Computed values

Q: What does PET-OMAD-S+D3(BJ) (machine-learned potential) give for tetragonal NaBiSSe in I41md ((110) biaxial strain, ε = -1.5%)?
A: The E(ε) − E(0) is 2.893 meV atom⁻¹ and the direction-averaged in-plane stress σ_ip (positive for tension) is -1.380 GPa.